Computed values

When Sc3Pd2Cu (space group P-3m1) is calculated with r²SCAN, the average QTAIM charge of Sc is 1.57 e, the average QTAIM charge of Pd is -1.74 e and the average QTAIM charge of Cu is -1.22 e. When C11H11CuN3O8 (space group P-1, no. 2) is calculated with HSE06, the largest sphere-integrated Cu moment magnitude is 0.77 μ_B. When Br9Cs3NaPu2 (space group P-3m1, no. 164) is calculated with r²SCAN+U, the normalized first moment of the occupied Br 4p projected density of states about EF is -4.44 eV. When Sc6SnP2Se3 (space group C2/m) is calculated with r²SCAN, the unscreened plasma frequency is 3.30 eV, the rms band velocity at the Fermi level is 4.72 ×10⁵ m/s, the ρλ is 23.0 ×10⁻¹⁶ Ω m², the lowest free-carrier plasma energy is 2.59 eV, the Drude plasma energy (maximum over directions) is 3.64 eV and the electrical resistivity times electron mean free path (ρ·λ) for transport along the best axis is 18.7 ×10⁻¹⁶ Ω m².